Simulation summary

amorphous HfO₂ with a surface OH density of 6.7 nm⁻², surface Hf atom (bonded to 6 O, and to N of the adsorbate; 3.1 Å below the adsorbate-free surface's top heavy atom) beside the adsorbed product of the step O-H* + O-Hf(C5H5)(NMe2)2* → (O)2Hf(C5H5)(NMe2)* + HNMe2 (earlier: HfCp(NMe2)3 binds at O-H and loses NMe2 as HNMe2), surface concentration Γ = 0.84 nm⁻² / PBEsol ΔSCF on r²SCAN+rVV10 geometries (remark: its lab check passed, but had no case like this; one small patch, and a learned potential made the glass; its calibration, in a metal, may not carry over; the product may have lower forms; less sure for a transition metal in a compound) / binding energy E_b of the hafnium 4f7/2 level with respect to the vacuum level of the surface without adsorbates (calibrated to one measured line) 20.59 eV